Compound & Case & Method & Remark & Result \\
\hline
amorphous InGaZnO4 (cooled at 3 K/ps) & Zn atom (bonded to 5 O; 3.52 Å from the defect) at interstitial H (charge -1; as a hydroxyl; nearest metals Ga at 2.4 Å, Ga at 2.5 Å, Zn at 2.5 Å, Ga at 2.6 Å and In at 2.7 Å) & HSE06 on r²SCAN geometries & such values missed their lab check; a learned potential made the glass; metals trap two of the electrons, and in HSE06 such forms are almost never as stable as charge +1; includes a lasting rearrangement of the glass; the sign means little, as η is near 1 & ⁶⁷Zn NMR quadrupolar coupling parameter C_Q 21.1 MHz \\
BMe3 adsorbed on amorphous SiO2 with 4.1 OH per nm² & non-dissociative adsorption, θ = 0.69 nm⁻² & RPBE-D3//r²SCAN+rVV10 & the same calculation in r2SCAN+rVV10 missed its lab check; one small patch, and a learned potential made the glass; the surface is metastable, as it has a lower form & E_ads (negative for stable adsorption) -0.53 eV \\